[r2SCAN] AuSn4Sb [Cmcm, No. 63]: real part ε_1 of the complex permittivity for 633 nm light = -30, dielectric loss factor ε″ at 633 nm wavelength = 25
[r2SCAN] Hf3NbMn8 [P3m1]: volume per atom = 15.6 Å³/atom
[r2SCAN] Ag3Ti3S8 [R-3m]: reflectance at 450 nm = 28 %, reflectance at 550 nm = 38 %, reflectance at 633 nm = 35 %, reflectance at 650 nm = 35 %
[r2SCAN] ScHf2Zr [Imm2, No. 44]: stiffness matrix element C44 = 54.6 GPa, stiffness matrix element C55 = 57.1 GPa, stiffness matrix element C66 = 53.2 GPa